Computed values

* Cd3SnS3Se in P4/mmm, No. 123: GGA-PBEsol reflectance at 589 nm 43.43 %, refractive index at 589 nm 3.497, extinction coefficient at 589 nm 2.123, refractive index at 193 nm 1.305, extinction coefficient at 193 nm 1.826